Calculated properties

Formula; Space group; System; Functional; Average distance from each atom to its closest neighbor [Å]; Film thickness (nucleus to nucleus) [Å]; Shortest interatomic distance [Å]
PtAu3; P-6m2; (11-20) surface, 7.0 Å film; r2SCAN; 2.712; 5.631; 2.557